Relaxed structures from a DFT study of an O vacancy holding one H in amorphous Sn-Zn oxide (Sn:Zn = 1:1)

They can include metastable forms and reference structures, such as a clean host or a free molecule. Learned potentials proposed many of the starting structures, and made any amorphous part.

A periodic cell (HO92Sn31Zn31, charge +1), relaxed in r2SCAN:
155
Lattice="12.3863 0 0 0 12.3863 0 0 0 12.3863" pbc="T T T"
Zn 10.279 1.679 0.076
O 6.63 1.26 0.274
O 1.652 11.446 0.445
Sn 7.985 7.788 0.534
Zn 0.123 0.234 0.609
Zn 3.016 0.984 0.562
O 1.774 5.038 0.64
O 8.805 5.953 0.704
Zn 1.704 7.222 0.807
O 5.986 8.605 0.808
O 8.443 9.871 0.798
O 9.029 0.412 0.896
Zn 7.543 4.458 0.887
O 6.058 5.798 1.054
Zn 3.52 4.108 1.195
Sn 0.715 3.326 1.253
O 10.813 8.219 1.352
Sn 10.327 10.213 1.513
O 11.701 1.908 1.595
Sn 4.676 7.234 1.715
O 11.153 4.966 1.762
O 2.709 2.483 1.91
O 2.986 8.365 1.925
Sn 2.984 10.44 1.868
O 3.87 12.215 1.922
O 6.831 11.614 1.98
O 11.49 11.692 2.023
Sn 7.667 1.401 2.084
O 8.131 3.331 2.283
Zn 6.722 9.675 2.378
O 3.729 5.553 2.473
O 0.879 6.985 2.552
O 7.787 8.034 2.562
Sn 11.281 6.818 2.817
Zn 9.732 4.192 2.924
Zn 10.869 0.79 3.132
O 6.032 1.555 3.254
O 1.033 3.895 3.262
O 4.845 10.039 3.261
O 1.649 10.562 3.343
Zn 1.937 5.626 3.417
O 9.614 9.992 3.422
Sn 5.268 12.081 3.354
O 8.887 0.771 3.612
O 9.469 6.144 3.603
O 5.383 7.37 3.609
Zn 1.429 8.625 3.71
Zn 2.826 1.981 3.751
O 10.596 2.726 4.011
Zn 8.431 11.332 4.104
Zn 4.701 5.393 4.177
Sn 7.614 6.89 4.181
O 11.864 8.39 4.151
O 11.865 5.613 4.543
Zn 1.01 11.915 4.542
O 3.727 0.337 4.552
O 4.213 3.333 4.667
O 6.631 11.382 4.709
Sn 12.221 3.525 4.821
O 1.063 1.652 4.859
O 6.453 5.462 4.938
O 2.934 8.412 4.869
O 11.421 11.838 4.856
Zn 8.971 2.125 5.02
Sn 4.887 8.828 5.013
Zn 5.881 2.31 5.057
Sn 10.741 9.71 5.105
O 2.86 5.648 5.191
O 6.972 8.414 5.407
O 7.506 3.122 5.592
O 9.149 10.843 5.997
O 8.687 6.047 6.056
Sn 10.718 6.188 6.077
Sn 3.141 3.918 6.22
O 10.782 4.081 6.336
O 10.071 8.132 6.266
Zn 2.655 7.269 6.389
O 4.631 10.384 6.371
O 5.687 0.951 6.547
O 1.083 3.627 6.536
Zn 7.072 11.665 6.511
O 1.776 11.929 6.522
Sn 3.91 12.344 6.51
O 9.246 1.28 6.784
Sn 7.299 4.736 6.752
Sn 10.569 12.111 6.758
O 3.184 1.962 6.925
Zn 8.113 8.071 6.931
O 11.678 10.249 6.92
Sn 1.251 1.473 7.024
O 4.504 7.822 6.991
O 11.701 1.368 7.17
H 5.662 4.389 7.308
O 12.289 6.365 7.344
O 2.019 8.854 7.652
Sn 10.276 2.793 7.795
O 2.927 5.002 7.83
Zn 1.015 10.586 7.855
O 8.518 3.864 8.167
O 7.319 6.483 8.192
Sn 3.947 9.545 8.176
Zn 6.109 1.302 8.388
Sn 0.896 4.888 8.374
Zn 10.358 9.577 8.383
O 3.781 11.664 8.436
O 7.154 11.867 8.353
Zn 5.424 6.946 8.455
Zn 0.632 7.876 8.695
O 8.53 8.837 8.714
O 10.285 11.579 8.687
O 11.844 3.539 8.93
O 1.45 1.257 9.054
Zn 8.702 0.37 9.33
O 4.646 2.355 9.334
O 5.606 8.86 9.258
Zn 3.675 4.055 9.474
O 11.414 8.473 9.534
Zn 3.284 0.821 9.644
O 9.764 2.024 9.575
O 4.892 5.559 9.632
O 1.307 6.373 9.634
Zn 7.341 10.319 9.553
Sn 8.416 7.085 9.802
O 0.757 10.877 9.794
O 7.144 1.842 9.968
O 1.79 3.829 9.992
O 3.261 9.275 10.065
Sn 8.432 3.446 10.196
O 9.355 5.35 10.298
Zn 11.241 11.501 10.404
Sn 0.413 2.342 10.465
O 8.664 11.475 10.751
O 6.873 7.179 11.134
O 11.588 0.842 11.241
Sn 5.524 2.216 11.24
O 6.258 10.535 11.226
Zn 1.101 5.377 11.25
O 9.32 8.026 11.348
Sn 4.976 8.988 11.302
Sn 1.908 10.186 11.257
O 4.106 0.797 11.386
O 6.86 4.071 11.355
Sn 5.456 5.61 11.494
Sn 11.37 8.344 11.546
O 12.021 3.78 11.799
O 11.771 6.418 11.754
O 4.395 3.84 11.9
O 4.139 7.133 12.025
O 1.006 8.536 11.95
O 11.136 10.291 11.987
O 9.324 3.325 12.059
O 1.425 1.929 12.189
Sn 10.414 5.06 12.181
O 3.662 10.065 12.38
Sn 7.54 11.632 12.353

A periodic cell (HO92Sn31Zn31, charge +1), relaxed in HSE06:
155
Lattice="12.3863 0 0 0 12.3863 0 0 0 12.3863" pbc="T T T"
O 3.652 10.058 0.004
Zn 10.277 1.695 0.06
O 6.615 1.264 0.271
O 1.652 11.431 0.449
Sn 7.981 7.797 0.529
Zn 0.119 0.224 0.603
Zn 3.032 0.978 0.561
O 1.763 5.027 0.649
O 8.796 5.968 0.686
Zn 1.686 7.241 0.836
O 5.988 8.596 0.803
O 8.451 9.874 0.803
O 9.005 0.447 0.887
Zn 7.541 4.47 0.867
O 6.044 5.797 1.043
Sn 0.731 3.309 1.243
Zn 3.52 4.11 1.183
O 10.831 8.221 1.366
Sn 10.328 10.194 1.522
O 11.71 1.914 1.58
Sn 4.682 7.232 1.71
O 11.126 5.006 1.761
O 2.702 2.484 1.909
O 3.001 8.366 1.922
Sn 2.983 10.435 1.871
O 3.871 12.197 1.933
O 6.826 11.614 1.971
O 11.457 11.696 2.008
Sn 7.653 1.414 2.073
O 8.125 3.333 2.26
Zn 6.709 9.672 2.366
O 3.739 5.557 2.465
O 7.774 8.028 2.549
O 0.872 6.988 2.577
Sn 11.275 6.825 2.833
Zn 9.717 4.214 2.919
Zn 10.84 0.808 3.093
O 1.006 3.893 3.249
O 6.032 1.539 3.251
O 4.849 10.038 3.273
O 1.652 10.558 3.336
Zn 1.944 5.608 3.398
O 9.622 9.992 3.43
Sn 5.277 12.07 3.354
O 8.875 0.786 3.596
O 9.456 6.173 3.604
O 5.378 7.377 3.606
Zn 2.83 1.965 3.75
Zn 1.425 8.629 3.729
O 10.591 2.741 4
Zn 8.453 11.35 4.113
Zn 4.71 5.39 4.176
Sn 7.609 6.902 4.17
O 11.855 8.396 4.16
O 11.837 5.603 4.547
O 3.744 0.328 4.551
Zn 0.99 11.9 4.551
O 4.205 3.333 4.681
O 6.641 11.384 4.699
Sn 12.211 3.521 4.812
O 1.054 1.656 4.86
O 6.481 5.46 4.914
O 2.946 8.413 4.876
O 11.414 11.811 4.872
Zn 8.977 2.127 5.021
Sn 4.89 8.829 5.014
Zn 5.871 2.294 5.061
Sn 10.731 9.701 5.118
O 2.862 5.636 5.188
O 6.967 8.396 5.409
O 7.498 3.11 5.597
O 9.159 10.839 6.004
O 8.702 6.029 6.065
Sn 10.717 6.17 6.087
Sn 3.104 3.905 6.202
O 10.79 4.058 6.336
O 10.078 8.111 6.259
Zn 2.685 7.264 6.39
O 4.626 10.377 6.371
O 1.068 3.619 6.524
Zn 7.056 11.663 6.511
O 1.776 11.933 6.521
Sn 3.9 12.334 6.503
O 5.667 0.935 6.551
Sn 7.323 4.727 6.737
O 9.275 1.278 6.775
Sn 10.574 12.098 6.767
O 3.168 1.956 6.904
Zn 8.126 8.041 6.937
O 11.67 10.24 6.929
Sn 1.246 1.467 7.021
O 4.513 7.835 7.002
O 11.708 1.343 7.186
H 5.704 4.437 7.323
O 12.268 6.33 7.357
O 2.03 8.852 7.671
Sn 10.287 2.78 7.795
O 2.912 4.966 7.817
Zn 1.016 10.575 7.859
O 8.538 3.866 8.157
O 7.342 6.491 8.203
Sn 3.948 9.544 8.18
Zn 6.108 1.292 8.393
Sn 0.893 4.867 8.376
Zn 10.351 9.577 8.397
O 3.777 11.658 8.418
O 7.156 11.874 8.354
Zn 5.448 6.954 8.463
Zn 0.626 7.851 8.7
O 8.534 8.83 8.728
O 10.291 11.581 8.693
O 11.858 3.518 8.926
O 1.454 1.274 9.048
Zn 8.708 0.373 9.34
O 4.654 2.359 9.332
O 5.591 8.87 9.273
Zn 3.679 4.06 9.47
Zn 3.291 0.827 9.633
O 9.755 2.038 9.569
O 4.881 5.575 9.64
O 1.296 6.345 9.627
O 11.435 8.5 9.551
Zn 7.336 10.331 9.569
Sn 8.416 7.091 9.815
O 0.783 10.886 9.809
O 7.146 1.872 9.967
O 1.788 3.825 9.994
O 3.269 9.307 10.074
Sn 8.437 3.466 10.181
O 9.355 5.364 10.294
Zn 11.281 11.502 10.401
Sn 0.425 2.344 10.468
O 8.635 11.487 10.761
O 6.884 7.179 11.138
O 11.597 0.855 11.232
Sn 5.535 2.228 11.231
O 6.867 4.089 11.333
Zn 1.076 5.361 11.254
Sn 4.968 8.999 11.31
Sn 1.906 10.173 11.269
O 6.257 10.528 11.254
O 4.113 0.825 11.379
O 9.322 8.028 11.356
Sn 5.464 5.62 11.488
Sn 11.364 8.347 11.549
O 11.755 6.426 11.747
O 12.023 3.783 11.806
O 4.423 3.846 11.899
O 0.999 8.533 11.949
O 9.333 3.349 12.036
O 4.164 7.148 12.02
O 11.13 10.282 11.995
O 1.427 1.926 12.186
Sn 10.41 5.073 12.186
Sn 7.537 11.638 12.365

A periodic cell (O93Sn31Zn31), relaxed in r2SCAN:
155
Lattice="12.3863 0 0 0 12.3863 0 0 0 12.3863" pbc="T T T"
Zn 10.266 1.621 0.007
O 6.661 1.245 0.238
O 1.671 11.408 0.39
Zn 0.158 0.213 0.486
Sn 7.986 7.856 0.542
Zn 3.055 1.051 0.557
O 1.771 5.067 0.586
O 8.733 6.002 0.842
Zn 1.766 7.209 0.782
O 5.981 8.62 0.836
O 8.471 9.906 0.771
O 9.059 0.341 0.859
O 5.997 5.787 1.087
Sn 0.745 3.36 1.216
Zn 3.517 4.173 1.193
O 10.859 8.294 1.344
Sn 10.353 10.298 1.468
O 11.525 2.139 1.611
O 11.098 5.046 1.773
Sn 4.669 7.265 1.757
Sn 2.998 10.48 1.81
O 2.718 2.519 1.884
Zn 7.476 4.835 1.892
O 2.987 8.415 1.938
O 11.533 11.806 1.937
O 3.904 12.241 1.88
Sn 7.691 1.357 2.038
O 6.839 11.646 1.965
O 8.367 3.206 2.252
Zn 6.692 9.73 2.377
Zn 10.242 3.453 2.478
O 3.699 5.585 2.487
O 0.926 7.001 2.533
O 7.785 8.135 2.561
Sn 11.343 6.873 2.803
O 6.069 1.588 3.229
O 1.031 3.913 3.217
Zn 10.94 0.7 3.259
O 4.848 10.069 3.258
O 1.671 10.645 3.29
Sn 5.271 12.117 3.343
O 9.705 10.082 3.391
Zn 1.951 5.654 3.509
O 8.908 0.796 3.604
O 5.323 7.354 3.703
Zn 1.461 8.698 3.658
Zn 2.829 2.113 3.773
O 6.9 5.241 3.761
Zn 4.952 5.251 3.989
O 9.716 6.736 3.97
Zn 8.466 11.359 4.098
O 10.741 2.564 4.165
Sn 7.686 6.996 4.169
O 11.96 8.432 4.199
O 3.759 0.389 4.547
O 11.959 5.615 4.526
O 4.243 3.402 4.585
Zn 1.117 11.979 4.551
O 6.657 11.397 4.672
O 11.504 11.86 4.839
O 1.14 1.7 4.851
Sn 12.289 3.595 4.862
O 2.893 8.539 4.889
Zn 8.938 2.219 4.978
Zn 5.868 2.326 5.032
Sn 4.848 8.858 5.019
Sn 10.778 9.716 5.105
O 2.826 5.701 5.256
O 6.927 8.416 5.432
O 7.455 3.207 5.617
Sn 10.654 6.283 5.918
O 8.486 6.13 6.016
O 9.205 10.877 5.96
Sn 3.474 4.1 6.312
O 10.677 4.181 6.303
Zn 2.575 7.338 6.35
O 10.048 8.203 6.373
O 4.666 10.424 6.376
Sn 3.932 0.004 6.516
O 5.722 0.976 6.527
Zn 7.055 11.652 6.478
O 1.823 12.019 6.531
O 1.088 3.677 6.556
O 9.283 1.32 6.72
O 5.366 4.934 6.733
Sn 10.624 12.153 6.728
O 3.268 2.07 6.886
Sn 7.345 4.734 6.863
O 11.728 10.288 6.891
Sn 1.322 1.605 7.002
O 4.468 7.86 6.981
Zn 8.025 8.073 6.968
O 11.755 1.404 7.16
O 12.216 6.423 7.273
O 2.018 8.892 7.645
Sn 10.297 2.814 7.752
Zn 1.064 10.635 7.824
O 2.865 5.041 7.918
Zn 5.178 6.51 8.146
O 8.492 3.817 8.193
Sn 3.995 9.536 8.183
Sn 0.847 4.94 8.307
O 7.217 6.373 8.258
Zn 10.323 9.536 8.286
O 7.167 11.853 8.305
Zn 6.122 1.28 8.387
O 3.809 11.69 8.442
Zn 0.569 7.909 8.614
O 10.294 11.568 8.635
O 8.499 8.779 8.714
O 11.811 3.588 8.911
O 1.477 1.334 9.038
Zn 8.724 0.34 9.296
O 4.671 2.391 9.315
O 5.66 8.973 9.251
O 9.781 2.012 9.523
O 11.431 8.598 9.541
Zn 7.251 10.314 9.526
Zn 3.296 0.851 9.633
Zn 3.604 4.051 9.57
O 1.156 6.405 9.612
O 4.738 5.61 9.731
Sn 8.324 7.068 9.818
O 0.833 10.93 9.77
O 7.179 1.744 9.96
O 1.726 3.868 10.027
O 3.266 9.172 10.04
Sn 8.43 3.393 10.217
O 9.276 5.351 10.335
Zn 11.3 11.464 10.313
Sn 0.378 2.384 10.445
O 8.639 11.424 10.691
O 6.772 4.033 11.127
O 11.585 0.83 11.176
Sn 5.563 2.249 11.215
Zn 0.982 5.411 11.226
O 6.82 7.219 11.173
Sn 1.936 10.132 11.215
O 9.3 8.003 11.345
Sn 4.998 8.93 11.273
O 6.23 10.532 11.266
O 4.108 0.855 11.376
Sn 5.487 5.573 11.528
Sn 11.356 8.358 11.538
O 11.995 3.815 11.803
O 11.669 6.423 11.766
O 4.391 3.825 11.931
O 1.002 8.509 11.933
O 9.348 3.285 12.024
O 11.16 10.327 11.951
O 4.138 7.121 12.083
O 1.336 1.866 12.231
Sn 10.292 5.083 12.211
O 3.68 10.039 12.336
Sn 7.538 11.629 12.303

A periodic cell (HO92Sn31Zn31, net moment 1 μB), relaxed in r2SCAN:
155
Lattice="12.3863 0 0 0 12.3863 0 0 0 12.3863" pbc="T T T"
O 3.691 10.021 0.012
O 6.794 1.199 0.137
Zn 10.36 1.577 0.103
Sn 7.963 7.721 0.544
O 1.712 11.408 0.462
Zn 0.18 0.157 0.643
Zn 3.103 0.98 0.557
O 1.76 4.979 0.608
O 8.748 5.877 0.824
Zn 1.739 7.119 0.837
O 5.989 8.598 0.838
O 8.434 9.803 0.786
O 9.135 0.222 0.863
O 6.047 5.859 0.956
Zn 3.534 4.124 1.155
Sn 0.801 3.232 1.261
O 10.839 8.182 1.421
Sn 10.319 10.193 1.5
O 11.783 1.818 1.629
Zn 7.379 4.713 1.694
Sn 4.671 7.234 1.689
O 2.774 2.47 1.903
O 11.06 4.948 1.882
Sn 3.072 10.45 1.896
O 3.947 12.236 1.938
Sn 7.801 1.304 1.989
O 3.002 8.374 1.962
O 6.872 11.611 1.986
O 11.556 11.601 2.047
O 8.363 3.189 2.256
O 3.671 5.599 2.391
Zn 6.747 9.654 2.409
O 0.92 6.901 2.579
O 7.796 7.967 2.582
Sn 11.318 6.757 2.86
O 6.14 1.663 3.078
Zn 9.793 4.125 3.135
Zn 10.963 0.692 3.183
O 1.078 3.836 3.255
O 4.906 10.101 3.304
O 9.632 9.954 3.403
O 1.731 10.53 3.371
Sn 5.339 12.195 3.399
O 6.626 5.04 3.489
Zn 1.966 5.564 3.517
O 8.963 0.7 3.593
O 5.329 7.355 3.668
Zn 1.506 8.574 3.689
Zn 2.916 2.037 3.795
O 9.449 6.068 4.037
O 10.698 2.609 4.088
Zn 4.719 5.383 4.059
Zn 8.419 11.254 4.1
Sn 7.386 6.874 4.202
O 11.935 8.28 4.177
Zn 6.283 3.178 4.29
O 3.792 0.357 4.602
O 4.301 3.34 4.557
O 11.94 5.512 4.569
Zn 1.108 11.864 4.597
O 6.703 11.66 4.777
O 1.123 1.599 4.861
Sn 12.325 3.447 4.859
O 2.922 8.332 4.936
O 11.493 11.711 4.879
Zn 9.003 2.044 5.009
Sn 4.847 8.877 5.038
Sn 10.759 9.555 5.08
O 3.024 5.549 5.211
O 6.928 8.702 5.28
O 7.71 3.329 5.569
O 6.627 6.058 5.896
O 9.233 10.67 5.936
Sn 10.699 6.139 6.025
O 9.887 7.982 6.121
Sn 3.579 3.915 6.37
O 10.709 3.984 6.36
O 4.56 10.4 6.381
Zn 2.76 7.121 6.461
Zn 7.24 12.296 6.524
O 1.083 3.556 6.589
O 1.801 11.919 6.564
Sn 4.01 12.373 6.573
O 5.727 1.034 6.75
O 9.188 1.056 6.737
Sn 7.954 4.931 6.795
Zn 7.901 9.402 6.845
Sn 10.644 11.947 6.754
O 3.226 1.949 6.942
O 11.69 10.059 6.934
Sn 1.29 1.478 7.024
O 4.558 7.848 7.003
O 11.703 1.263 7.12
H 5.234 3.903 7.129
O 12.251 6.333 7.311
O 2.044 8.805 7.689
Sn 10.312 2.613 7.815
O 2.818 5.111 7.803
Zn 1.058 10.537 7.853
O 7.491 11.126 7.973
Zn 5.901 2.196 8.178
O 8.531 3.611 8.18
Sn 3.968 9.522 8.191
Sn 0.833 4.833 8.323
Zn 5.647 6.907 8.294
O 7.432 6.093 8.424
Zn 10.375 9.475 8.46
O 3.787 11.644 8.481
Zn 0.634 7.831 8.673
O 8.567 8.693 8.695
O 10.338 11.48 8.681
O 11.802 3.439 8.954
O 1.456 1.222 9.054
Zn 8.552 0.184 9.186
O 5.631 8.796 9.257
O 4.493 2.546 9.421
O 9.73 1.795 9.549
Zn 3.314 0.825 9.645
Zn 3.561 4.272 9.565
O 4.858 5.685 9.588
O 11.413 8.354 9.591
Zn 7.329 10.114 9.607
O 7.063 1.743 9.731
O 1.151 6.297 9.651
Sn 8.55 6.987 9.814
O 0.769 10.79 9.815
O 1.725 3.813 9.981
O 3.279 9.242 10.079
Sn 8.47 3.277 10.228
O 9.408 5.209 10.365
Zn 11.271 11.443 10.403
Sn 0.43 2.291 10.482
O 8.624 11.389 10.68
O 6.822 3.961 11.131
O 6.946 7.157 11.112
Sn 5.571 2.218 11.191
O 6.239 10.468 11.227
O 11.656 0.758 11.26
Zn 0.966 5.315 11.263
Sn 4.969 8.915 11.291
Sn 1.924 10.118 11.29
O 4.182 0.784 11.371
Sn 5.556 5.573 11.412
O 9.364 7.924 11.407
Sn 11.399 8.248 11.608
O 11.999 3.69 11.878
O 4.446 3.859 11.908
O 11.707 6.318 11.905
O 4.165 7.106 12.001
O 1.033 8.453 11.987
O 11.144 10.216 11.988
O 9.352 3.15 12.05
O 1.495 1.884 12.171
Sn 10.324 4.938 12.285
Sn 7.547 11.554 12.312

A periodic cell (HO92Sn31Zn31, net moment 1 μB), relaxed in HSE06:
155
Lattice="12.3863 0 0 0 12.3863 0 0 0 12.3863" pbc="T T T"
O 3.689 10.037 0.015
Zn 10.353 1.624 0.072
O 6.752 1.212 0.182
Sn 7.962 7.753 0.525
O 1.682 11.372 0.473
Zn 0.165 0.149 0.648
Zn 3.118 0.992 0.555
O 1.73 4.99 0.602
O 8.728 5.91 0.787
O 5.999 8.605 0.82
O 8.465 9.817 0.826
O 9.116 0.304 0.883
O 6.005 5.861 0.932
Zn 1.683 7.118 0.873
Zn 3.514 4.145 1.099
Sn 0.806 3.228 1.238
O 10.848 8.169 1.458
O 11.787 1.833 1.604
Zn 7.365 4.714 1.629
Sn 4.659 7.258 1.648
Sn 10.339 10.151 1.552
O 2.767 2.494 1.884
O 11.025 4.992 1.885
O 2.988 8.376 1.934
Sn 3.038 10.445 1.893
O 3.923 12.217 1.933
Sn 7.768 1.316 2.004
O 6.861 11.605 1.97
O 11.509 11.619 2.065
O 8.321 3.195 2.261
O 3.639 5.631 2.332
Zn 6.739 9.655 2.406
O 0.89 6.915 2.623
O 7.792 7.959 2.551
Sn 11.292 6.762 2.907
Zn 10.892 0.756 3.113
O 6.133 1.613 3.121
Zn 9.771 4.125 3.121
O 1.036 3.835 3.228
O 4.871 10.079 3.283
O 1.703 10.526 3.369
Sn 5.32 12.16 3.376
O 6.593 5.022 3.452
Zn 1.953 5.544 3.494
O 9.654 9.942 3.459
O 8.93 0.713 3.613
O 5.314 7.349 3.627
Zn 1.492 8.578 3.721
Zn 2.912 2.027 3.775
Zn 4.684 5.364 3.975
O 9.441 6.088 4.019
O 10.68 2.621 4.08
Sn 7.37 6.821 4.116
O 11.915 8.28 4.232
Zn 8.475 11.277 4.162
Zn 6.269 3.161 4.299
O 4.283 3.335 4.504
O 3.765 0.323 4.561
O 11.907 5.492 4.574
Zn 1.057 11.874 4.591
O 6.682 11.513 4.703
O 1.092 1.596 4.847
Sn 12.312 3.432 4.838
O 2.94 8.342 4.942
O 11.446 11.673 4.941
Sn 4.859 8.868 5.018
Zn 8.992 2.026 5.062
Sn 10.787 9.595 5.127
O 3.03 5.532 5.184
O 6.934 8.639 5.212
O 7.704 3.344 5.561
O 6.76 6.091 5.872
Sn 10.697 6.09 6.044
O 9.903 7.959 6.121
O 9.184 10.618 6.051
Sn 3.643 3.918 6.337
O 10.678 3.967 6.364
Zn 2.804 7.098 6.438
O 4.61 10.403 6.373
Zn 6.941 11.803 6.531
Sn 3.927 12.367 6.53
O 1.014 3.547 6.573
O 1.79 11.942 6.553
O 5.681 0.93 6.659
Zn 8.165 8.817 6.69
O 9.289 1.136 6.773
Sn 7.967 4.895 6.803
Sn 10.603 11.962 6.805
O 3.207 1.975 6.88
Sn 1.285 1.508 7.021
H 5.247 4.093 7.004
O 4.575 7.857 6.998
O 11.678 10.065 6.981
O 11.742 1.219 7.204
O 12.24 6.311 7.306
O 2.053 8.83 7.703
Sn 10.347 2.612 7.838
O 2.809 5.063 7.766
Zn 1.059 10.56 7.885
O 8.564 3.64 8.207
Sn 3.966 9.529 8.178
Zn 6.055 1.664 8.299
Sn 0.856 4.819 8.308
Zn 5.653 6.925 8.315
O 7.324 11.621 8.298
O 7.49 6.171 8.377
O 3.757 11.639 8.438
Zn 10.389 9.531 8.526
Zn 0.621 7.816 8.655
O 8.559 8.731 8.658
O 10.347 11.502 8.725
O 1.493 1.249 9.05
O 11.843 3.443 8.954
O 5.63 8.84 9.248
Zn 8.631 0.273 9.319
O 4.611 2.476 9.357
Zn 3.624 4.189 9.498
Zn 3.345 0.833 9.633
O 9.769 1.888 9.607
O 4.885 5.657 9.558
O 1.143 6.282 9.623
O 11.407 8.352 9.603
Zn 7.332 10.198 9.556
Sn 8.551 7.023 9.82
O 7.138 1.778 9.879
O 0.763 10.789 9.851
O 1.763 3.81 9.971
O 3.301 9.3 10.078
Sn 8.484 3.356 10.246
O 9.419 5.266 10.368
Sn 0.459 2.3 10.477
Zn 11.257 11.451 10.468
O 8.713 11.39 10.765
O 6.96 7.172 11.098
Sn 5.59 2.256 11.207
O 6.837 4.013 11.165
Zn 0.961 5.302 11.236
O 6.294 10.474 11.243
O 11.672 0.785 11.265
Sn 4.981 8.973 11.282
Sn 1.923 10.103 11.299
O 4.192 0.837 11.371
Sn 5.552 5.605 11.386
O 9.363 7.97 11.396
Sn 11.403 8.258 11.609
O 12.006 3.703 11.871
O 4.442 3.883 11.854
O 11.707 6.34 11.902
O 4.206 7.156 11.95
O 1.033 8.44 11.973
O 11.166 10.198 12.046
O 9.358 3.22 12.063
O 1.498 1.889 12.167
Sn 10.332 4.979 12.299
Sn 7.58 11.57 12.339

A periodic cell (HO92Sn31Zn31, charge -1), relaxed in r2SCAN:
155
Lattice="12.3863 0 0 0 12.3863 0 0 0 12.3863" pbc="T T T"
Zn 10.288 1.558 0.034
O 3.679 9.966 0.006
O 6.718 1.177 0.182
O 1.734 11.453 0.411
Zn 3.052 0.926 0.542
Zn 0.176 0.191 0.571
O 1.846 4.934 0.602
Sn 7.992 7.675 0.608
O 8.835 5.852 0.763
Zn 1.813 7.178 0.761
O 8.41 9.762 0.773
O 9.071 0.238 0.858
Zn 7.521 4.39 0.884
O 6.015 8.52 0.89
O 6.127 5.772 1.025
Sn 0.762 3.263 1.235
Zn 3.567 3.999 1.289
O 10.748 8.215 1.373
Sn 10.295 10.245 1.442
O 11.739 1.842 1.518
O 11.183 4.841 1.759
Sn 4.719 7.152 1.8
O 2.723 2.359 1.916
Sn 3.057 10.415 1.872
O 3.986 12.157 1.886
Sn 7.713 1.305 2.036
O 3.029 8.344 1.992
O 6.882 11.548 2.022
O 11.556 11.64 1.99
O 8.213 3.229 2.2
O 3.806 5.467 2.491
O 0.954 6.866 2.47
Zn 6.75 9.56 2.485
Sn 11.363 6.735 2.735
O 7.806 7.907 2.718
Zn 9.779 4.101 2.916
Zn 10.945 0.739 3.094
O 6.057 1.569 3.156
O 1.099 3.805 3.228
O 4.926 10.042 3.346
O 9.592 10.067 3.322
O 1.707 10.546 3.312
Sn 5.303 12.089 3.4
Zn 1.988 5.549 3.459
O 8.955 0.741 3.561
Zn 1.525 8.556 3.639
O 9.627 5.983 3.736
O 5.289 7.357 3.701
Zn 2.878 2.1 3.848
O 10.713 2.636 3.961
O 11.976 8.364 4.004
Zn 8.386 11.32 4.084
Zn 4.77 5.407 4.291
O 12.069 5.549 4.55
O 3.778 0.328 4.594
Sn 7.941 7.088 4.597
Zn 1.127 11.861 4.573
O 4.196 3.353 4.699
Sn 12.329 3.459 4.835
O 6.687 11.655 4.826
O 11.495 11.714 4.84
O 1.093 1.609 4.869
Zn 9.048 2.156 4.922
Zn 5.861 2.424 4.928
Sn 10.785 9.639 4.923
O 2.849 8.467 4.994
O 2.946 5.644 5.135
Sn 4.824 8.794 5.07
O 6.489 5.683 5.206
O 7.555 3.135 5.48
O 9.752 7.993 5.483
O 6.902 8.645 5.48
Sn 10.665 6.105 5.868
O 9.215 10.71 5.901
O 10.809 3.932 6.257
O 8.752 5.954 6.26
Zn 2.564 7.232 6.435
O 4.594 10.373 6.394
Zn 7.326 0.05 6.504
Sn 3.312 4.167 6.526
O 1.723 11.871 6.532
O 5.726 1.123 6.632
O 1.135 3.579 6.614
Sn 3.988 12.323 6.568
O 9.191 1.074 6.655
Sn 10.639 11.948 6.723
Sn 7.356 4.677 6.799
Zn 7.813 9.61 6.885
O 11.598 10.004 6.88
Sn 1.292 1.464 7.016
O 3.23 1.753 7.038
O 4.49 7.832 7.023
O 11.695 1.256 7.117
O 11.819 6.439 7.423
H 5.941 3.872 7.551
Sn 10.28 2.64 7.734
O 2.281 5.801 7.687
O 1.992 8.909 7.738
Zn 0.974 10.565 7.821
O 7.448 11.255 8.006
O 8.613 3.734 8.124
Zn 5.826 2.234 8.166
Sn 3.937 9.524 8.207
Sn 0.573 4.981 8.319
O 7.158 6.065 8.43
Zn 5.434 6.919 8.425
Zn 10.322 9.49 8.453
O 3.808 11.602 8.497
O 8.535 8.694 8.627
Zn 0.689 7.889 8.748
O 10.343 11.497 8.667
O 11.718 3.455 8.928
O 1.408 1.22 9.056
Zn 8.596 0.188 9.207
Zn 3.507 4.216 9.266
O 5.627 8.811 9.275
O 9.673 1.811 9.483
O 4.451 2.515 9.461
Zn 3.263 0.806 9.61
O 11.508 8.621 9.622
Zn 7.263 10.155 9.614
O 7.012 1.842 9.748
O 4.642 5.677 9.695
Sn 8.377 6.975 9.741
O 1.698 3.902 9.811
O 0.653 6.326 9.787
O 0.856 10.902 9.796
Sn 8.449 3.332 10.139
O 3.274 9.121 10.1
O 9.364 5.258 10.305
Sn 0.428 2.341 10.423
Zn 11.374 11.452 10.35
O 8.524 11.393 10.686
O 6.832 7.134 11.138
O 11.627 0.801 11.206
Sn 5.518 2.163 11.212
O 4.137 0.718 11.349
O 6.881 4.014 11.289
Zn 1.064 5.313 11.288
O 9.298 7.895 11.325
Sn 4.982 8.84 11.337
Sn 1.95 10.131 11.256
O 6.185 10.438 11.272
Sn 5.432 5.531 11.488
Sn 11.354 8.275 11.582
O 12.04 3.759 11.758
O 11.096 10.258 11.946
O 9.353 3.201 11.988
O 4.496 3.758 12.038
O 1.006 8.528 11.996
O 1.491 1.947 12.113
O 11.751 6.406 12.063
O 4.11 7.052 12.126
Sn 10.406 4.976 12.165
Sn 7.494 11.517 12.354
